1. initially bare InP(110) surface at HBr coverage of 0.7 nm⁻², surface unit cell of 1.47 nm²: r2SCAN+rVV10 (remark: from a provisional projection) mean ICOHP of the intact In–P back bonds before modification, for surface In bonded to 1 Br of the added atoms -4.89 eV, mean ICOHP of the intact In–P back bonds after modification, for surface In bonded to 1 added Br -4.30 eV